{"formula": "Na₂SrSeS", "sg": "P-3m1", "case": "m/n superlattice, m = 4, n = 4", "xc": "hybrid DFT (HSE06)", "E_form [eV per atom]": -1.59}